Measurements on LiCuS (phase not stated) find an optical gap of 2.0 eV (indirect transition assumed, sputtered film, optical transmission and reflection). We ran HSE06 on LiCuS (space group Cmcm) and found that its calculated band-gap energy is 2.23 eV.
We ran HSE06 on KAuS (space group Cmcm) and found that its calculated band-gap energy is 3.04 eV.